Within r2SCAN on r2SCAN+rVV10 geometries, a surface O atom (bonded to H and Si, and to Mg of the adsorbate; level with the adsorbate-free surface's top heavy atom) beside the adsorbed product of the step O-Mg(EtCp)* + O3 → O-Mg(EtCpO3)* (earlier: Mg(EtCp)2 binds at O-H and loses EtCp as EtCpH) on α-cristobalite SiO$_{2}$ (101) with silanol number α$_{OH}$ = 4.9 nm⁻² (single silanols) (coverage 0.61 per nm²) (remark: the product may have lower forms) is found to have a Bader charge of O (ground state) of -1.46 e and a Bader charge of O (with the core hole, counting its charge) of -1.02 e. the Al(CH$_{3}$)$_{3}$ adsorbate on an Al$_{3}$Sc(111) slab with Al/Sc termination and 3.0 preadsorbed C5H5 per nm² (2.03 nm² cell) was studied in rev-vdW-DF2 (remark: the surface itself rearranges; may include a further rebuilding of the surface), where its longest Al-C bond length within the adsorbate equals 1.98 Å. Si-C bond oxidation of Si(OH)$_{2}$F-CH$_{2}$SiH$_{3}$ (cluster model for SiC or SiCO) by aqueous H$_{2}$O$_{2}$/F⁻ (3 further explicit waters, etchant at 1 mol/L, its parts already together, multistep oxidation) was studied in PBE0-D3(BJ)/SMD//B3LYP-D4 (remark: this method missed its lab check), where its Gibbs energy barrier at 25 °C (largest rise from the reactants or any minimum reached first) equals 125.7 kJ/mol and its log10 of the Eyring rate per bond in s⁻¹ (25 °C, 1 mol/L of preassociated etchant) equals -9.2. A nickel-for-hafnium substitution in zircon-type hafnium orthosilicate (charge -2, spin 1, about C2v symmetry, nucleus: Si with 4 O at 1.61 to 1.64 Å, 3.71 Å from the atom with the most spin, mean of 2 alike) was studied in PBEsol on HSE06 geometries, where its net spin on the atom (in its Voronoi cell) equals 0.002 electrons. An O atom (neighbours Ga at 1.83 Å (which has 4 O), Ga at 1.85 Å (4 O), Zn at 2.06 Å (4 O)) in low-density non-crystalline InGaZnO$_{4}$ (mass density 5.53 g/cm³) (defect-free, quenched sample 8, 1 eV broadening, energy scale calibrated to ZnO's measured peak) was studied in LAK with a full core hole on r2SCAN geometries (remark: not checked against measurements; a learned potential made the glass), where its peak cross-section of the O K-edge absorption (1st of 3 peaks) equals 1.20 Mb, its peak cross-section of the O K-edge absorption (2nd of 3 peaks) equals 0.86 Mb and its peak cross-section of the O K-edge absorption (3rd of 3 peaks) equals 0.42 Mb. The fluorine-nitrogen pair (F$_{\mathrm{O}}$–N$_{\mathrm{O}}$) in zircon (ZrSiO$_{4}$) (charge 0, atom: N with 1 Si at 1.62 Å and 2 Zr at 2.08 to 2.14 Å, part of the defect) was studied in HSE06 ΔSCF on r2SCAN geometries (remark: such values missed their lab check), where its core-level N 1s binding-energy shift (relative to N on O's site at charge -1) equals 0.70 eV. CoCl$_{2}$* → CoCl* + Cl* on the Si-terminated CoSi$_{2}$(111) surface with 5.4 CH$_{3}$/nm² preadsorbed (1.12 nm² cell) was studied in harmonic transition-state theory on r2SCAN+rVV10//rev-vdW-DF2 (remark: the same calculation in rev-vdW-DF2 missed its lab check on clean surfaces' barriers; the saddle has no imaginary mode on a rigid slab; the surface itself rearranges), where its log10 of the reaction probability per collision from the gas (300 °C, if the layer doesn't block it) equals 0.0. an N vacancy with added H and F near the interface of Al2O3 on GaN(0001) (1.5 Å into the GaN from interface 1, the Ga face, (0001), of GaN against Al2O3) was studied in HSE06 (remark: one site in one model; a metastable level; its depth differs with its charge; this method missed its lab check), where its transition level above valence band of GaN (+3/+2) equals 2.42 eV and its transition level above valence band of GaN (+2/+1) equals 1.31 eV. A C atom (in C2H5Zn; bonded to 2 H, C and Zn) of the adsorbed product of the step ZnEt2 → ZnEt* + Et* on bare InP (110) substrate (coverage 0.68 per nm²) was studied in r2SCAN ΔSCF on r2SCAN+rVV10 geometries (remark: not checked against measurements; the product may have lower forms), where its core-level C 1s binding-energy shift (relative to C bonded to 2 H, C and Zn in gaseous ZnEt2) equals -0.62 eV, its initial-state part of the C 1s shift (relative to C bonded to 2 H, C and Zn in gaseous ZnEt2) equals 1.17 eV and its final-state (screening) part of the C 1s shift (relative to C bonded to 2 H, C and Zn in gaseous ZnEt2) equals -1.79 eV. An osmium-for-indium substitution in bixbyite indium sesquioxide (Ia-3) (charge +1, spin 1, on the In site with 6 O at a mean 2.18 Å, about Ci symmetry, nucleus: In with 6 O at 2.12 to 2.29 Å, 3.35 Å from the atom with the most spin, mean of 2 alike) was studied in HSE06 (remark: the isotropic part lacks core polarization), where its isotropic ¹¹⁵In hyperfine coupling a equals 110 MHz and its axial ¹¹⁵In hyperfine coupling b (A∥ = a + 2b) equals 3.29 MHz. F on C's site next to Sc on Si's site in 4H-SiC (P63mc) (4H polytype, charge 0, C1 but nearly Cs symmetry) was studied in PBEsol at r2SCAN's lattice, where its bond length F-Si (at the defect) equals 1.656 Å. The chlorine-chlorine pair (Cl$_{\mathrm{O}}$–Cl$_{\mathrm{O}}$) in α-aluminium oxide (R-3c) (charge +1, spin 1/2, about C1 symmetry, nucleus: Al with 3 O at 1.78 to 1.80 Å, part of the defect and with the most spin) was studied in HSE06 (remark: this charge is never the stable one; the isotropic part lacks core polarization), where its principal ²⁷Al hyperfine value (smallest in size) equals 1068 MHz, its principal ²⁷Al hyperfine value (middle in size) equals 1068 MHz and its principal ²⁷Al hyperfine value (largest in size) equals 1187 MHz. Within G0W0@ωB97X-D3(BJ)//ωB97X-D3(BJ), gaseous GeH2(NMe3) (name: dihydrido(trimethylamine)germanium) is found to have a binding energy of occupied level 1 (counted from the highest, with levels of like energy grouped) of 7.6 eV, a binding energy of occupied level 2 (counted from the highest, with levels of like energy grouped) of 10.2 eV, a binding energy of occupied level 3 (counted from the highest, with levels of like energy grouped) of 10.9 eV, a binding energy of occupied level 4 (counted from the highest, with levels of like energy grouped) of 13.8 eV, a binding energy of occupied level 5 (counted from the highest, with levels of like energy grouped) of 14.1 eV and a binding energy of occupied level 6 (counted from the highest, with levels of like energy grouped) of 15.0 eV. Within LAK ΔSCF on r2SCAN geometries, a Ga atom (with a share of the trapped electrons; neighbours O at 1.93, 1.95 and 1.97 Å; nearest metal Zn at 2.60 Å; 1.29 Å from the defect) at an O vacancy (charge 0; the missing O was bonded to 2 Ga and 1 Zn; nearest metals Ga at 1.3 Å, Zn at 1.8 Å, Ga at 2.4 Å, Ga at 2.9 Å and Zn at 3.5 Å) in a-GaZnO (Ga:Zn = 5:1) (remark: not checked against measurements; a learned potential made the glass) is found to have a core-level Ga 2p binding-energy shift (relative to its element's mean in the defect-free film) of -0.69 eV. An N atom (bonded to H, C and Si, and to Zr of the surface) of intact adsorbed SiH2(NHtBu)2 on hydroxylated monoclinic ZrO$_{2}$(-111) surface (4.5 bridging OH/nm²) (coverage 0.75 per nm²) was studied in HSE06 ΔSCF on r2SCAN+rVV10 geometries (remark: not checked against measurements; a bond of the surface opens), where its core-level N 1s binding-energy shift (relative to N bonded to H, C and Si in gaseous SiH2(NHtBu)2) equals -0.48 eV. Within r2SCAN on HSE06 geometries, the nitrogen-titanium pair (N$_{\mathrm{O}}$–Ti$_{\mathrm{Mg}}$) in magnesia (Fm-3m) (charge -1, spin 1, about C2 symmetry, nucleus: Ti with 1 N at 2.08 Å and 5 O at 2.19 to 2.20 Å, part of the defect and with the most spin) (remark: transition-metal guests' couplings missed their lab check; much of the isotropic part may be the PAW potential's error; the orbital term is left out, and may be large; in a test radical the isotropic part was over 25% off the all-electron value) is found to have an isotropic ⁴⁷Ti hyperfine coupling a of 20.9 MHz. A chlorine interstitial in trimolybdenum silicide (Pm-3n) (most stable site, Cl next to 1 Si and 3 Mo) was studied in r²SCAN, where its Bader charge of Cl equals -1.12 e and its Bader volume of Cl equals 13.5 Å³. an O vacancy with added F near the interface of SiO2 on Si0.75Ge0.25(001) strained to Si (5.6 Å into the amorphous SiO2 from interface 1) was studied in r²SCAN (remark: one site in one model; not checked against measurements), where its binding energy (positive if bound) relative to a free F atom (charge 0 before and after) equals 4.52 eV, its binding energy (positive if bound) relative to a free F atom (Fermi level at the VBM of Si0.75Ge0.25) equals 5.00 eV, its binding energy (positive if bound) relative to a free F atom (Fermi level at mid-gap of Si0.75Ge0.25) equals 4.72 eV and its binding energy (positive if bound) relative to a free F atom (Fermi level at the CBM of Si0.75Ge0.25) equals 4.52 eV. co-substituted antipolar Pbca-Hf$_{0.5}$Zr$_{0.5}$O$_{2}$ with Sc at a cation fraction of 6.25% and H at an anion fraction of 3.12% (stress-free, one quasi-random Hf15Zr15Sc2O62H2 cell) was studied in r2SCAN+rVV10, where its effective coordination number of O equals 3.5, its mean bond length of O equals 2.136 Å, its effective coordination number of H equals 2.9 and its mean bond length of H equals 2.181 Å. The beryllium-chlorine pair (Be$_{\mathrm{Ga}}$–Cl$_{\mathrm{O}}$) in beta-gallia (charge +1, spin 1/2, on the Ga site with 4 O at a mean 1.84 Å and the O site with 3 Ga at a mean 1.91 Å, about C1 symmetry, nucleus: Cl with 1 Be at 2.15 Å and 2 Ga at 2.36 to 2.40 Å, part of the defect, 2.89 Å from the atom with the most spin) was studied in DD-PBE0 on HSE06 geometries (remark: the isotropic part lacks core polarization), where its isotropic ³⁵Cl hyperfine coupling a equals 3.43 MHz and its axial ³⁵Cl hyperfine coupling b (A∥ = a + 2b) equals 4.70 MHz. Within PBEsol + non-self-consistent spin-orbit coupling on rescaled r2SCAN geometries, a free-standing 1.68 nm thick (100) film of palladium monosilicide (Pnma) (24 atomic layers, both faces Si-terminated and cut 0.97 Å above the next Pd layer, 300 K, current along [010]) (remark: not checked against measurements) is found to have a ballistic conductance per width of 8.72 G₀/nm, a ballistic conductance per cross-sectional area of 0.405 ×10¹⁵ S/m², a ratio to the bulk's ballistic conductance per area of 0.823 and a ratio to the bulk's conductivity (at the same constant relaxation time) of 0.507. Within rev-vdW-DF2, Si$_{2}$H$_{6}$ on IrSi(011) (axes b < a < c), Si termination, precovered with 5.1 F per nm² (1.57 nm² cell) (remark: an adsorbed state may be short-lived; it may split as it lands) is found to have a net Bader charge on the adsorbate of 0.27 e, a work function change on adsorption of -0.66 eV and a highest harmonic wavenumber of the adsorbate of 2213 cm-1. An O atom (bonded to 1 In and 2 Ga; 2.91 Å from the defect) at an O vacancy (charge +2; the missing O was bonded to 3 Ga; nearest metals Ga at 2.2 Å, Ga at 2.3 Å, Ga at 2.3 Å, Ga at 3.4 Å and In at 3.4 Å) in a-InGaO (In:Ga = 1:5) was studied in r²SCAN (remark: such values missed their lab check; a learned potential made the glass), where its quadrupole coupling C_Q of ¹⁷O equals 5.93 MHz and its field-gradient asymmetry η equals 0.39. A Ta atom (bonded to 5 N, and to N of the surface) of intact adsorbed Ta(NMe2)5 on uncovered, distorted (100) face of TaN in its cubic phase (coverage 0.65 per nm²) was studied in RPBE ΔSCF on r2SCAN+rVV10 geometries (remark: its lab check passed, but had no case like this; the thin slab distorts; the surface is metastable, as it has a lower form; partly dissociated, with a bond stretched by over 18%; the slab is probably too thin, so it may be 0.4 eV off; its calibration, in a metal, may not carry over; less sure for a transition metal in a compound), where its core-level Ta 4f7/2 binding energy (from the Fermi level, calibrated to one measured line) equals 24.28 eV. Within CCSD(T)//ωB97X-D3(BJ), the EI fragmentation channel e⁻ + Si(t-C4H9)Cl$_{3}$ → SiCl$_{3}$⁺ + t-C4H9 + 2 e⁻ in the gas phase (remark: not checked against measurements) is found to have a thermochemical threshold energy at 0 K of 11.59 eV. Within r2SCAN+rVV10 on rev-vdW-DF2 geometries, an ordered monolayer of the amine C4H11N (R-NH2 → RNH2*, R = butyl) on (10-10) face of bare ruthenium (4.36 molecules per nm², 1 per cell) (remark: not checked against measurements) is found to have a reaction energy per molecule (from the uncoated surface and the gas, negative if favourable) of -1.64 eV and a work function of the uncoated surface of 4.84 eV. A C atom (bonded to 3 H and Ga) of intact adsorbed GaMe3 on AlN(0001), with three F for every four top Al atoms (coverage 1.00 per nm²) was studied in HSE06 ΔSCF on r2SCAN+rVV10 geometries (remark: its lab check passed, but had no case like this; the slab has an unscreened polarization field; the slab's own field lowers the top's lines by roughly 0.55 eV against the substrate's; at best metastable, as a reacted form is lower; a bond of the surface opens), where its core-level C 1s binding energy (from the vacuum level of the adsorbate-free surface, calibrated to one measured line) equals 289.55 eV. substitutional C on the O site near the amorphous Al$_{2}$O$_{3}$/bixbyite In$_{2}$O$_{3}$(001) interface (6.2 Å into the bixbyite In2O3 from interface 1) was studied in TASK (remark: one site in one model; includes a wider rearrangement of the stack; an unsure charge correction; its depth differs with its charge; the same calculation in HSE06 missed its lab check), where its transition level above valence band of bixbyite In2O3 (+6/+2) equals 1.76 eV. Within LC-ωPBE-D3(BJ)/SMD//B3LYP-D4, aqueous Si-O scission with HF$_{2}$⁻ as the etching species (Si(OH)$_{2}$F-OSiH$_{3}$ cluster for SiO$_{2}$) (1 further explicit water, etchant at 1 mol/L, associative path) (remark: this method missed its lab check; with so few waters the separated reactants lie too high, so the etchant seems too reactive) is found to have a Gibbs energy of the reactant complex relative to the separated reactants (25 °C) of 7.8 kJ/mol, a Gibbs energy of the first transition state relative to the separated reactants (Si-F forms, 25 °C) of 29.3 kJ/mol, a Gibbs energy of the intermediate relative to the separated reactants (adduct, 25 °C) of 13.3 kJ/mol, a Gibbs energy of the second transition state relative to the separated reactants (Si-O breaks and H transfer, 25 °C) of 40.0 kJ/mol and a Gibbs energy of the product complex relative to the separated reactants (25 °C) of -5.7 kJ/mol. Within r2SCAN ΔSCF on r2SCAN+rVV10 geometries, a Mo atom (bonded to 5 Cl, and to Al of the surface) of intact adsorbed MoCl5 on clean (111) surface of aluminum (coverage 0.91 per nm²) (remark: not checked against measurements; may be in another magnetic state; less sure for a transition metal in a compound) is found to have a core-level Mo 3d5/2 binding-energy shift (relative to Mo bonded to 6 C in gaseous hexacarbonylmolybdenum, after adding the adsorbate-free surface's work function) of -3.46 eV, an initial-state part of the Mo 3d5/2 shift (relative to Mo bonded to 6 C in gaseous hexacarbonylmolybdenum, after adding the adsorbate-free surface's work function) of 0.63 eV and a final-state (screening) part of the Mo 3d5/2 shift (relative to Mo bonded to 6 C in gaseous hexacarbonylmolybdenum, after adding the adsorbate-free surface's work function) of -4.09 eV. Within PBE0-D3(BJ)//ωB97X-D3(BJ), the reactant complex of the gas-phase ligand exchange Cu(acac)2 + Al(C2H5)3 → Cu(C2H5)(acac) + Al(C2H5)2(acac) (doublet; acac: acetylacetonate) (remark: not checked against measurements) is found to have an enthalpy at 298 K relative to the separated reactants of -93.5 kJ/mol. Within HSE06 ΔSCF on r2SCAN geometries, a metal with a share of the trapped electrons at interstitial H (charge -1; with two electrons trapped on metals) in amorphous In-Ga-Zn oxide (In:Ga:Zn = 3:1:2) (remark: not checked against measurements; a learned potential made the glass; without the cell's charged background, about 0.2 eV higher per unit of positive charge; most sites may ionize in a larger cell; some sites include a lasting rearrangement of the glass; most sites are probably less stable than at charge +1) is found to have a core-level Ga 2p binding-energy shift (relative to its element's mean in the defect-free film, mean over 7 sites where that is Ga) of -0.72 eV, a core-level Ga 2p binding-energy shift (relative to its element's mean in the defect-free film, lowest of 7 sites where that is Ga) of -1.17 eV and a core-level Ga 2p binding-energy shift (relative to its element's mean in the defect-free film, highest of 7 sites where that is Ga) of -0.22 eV.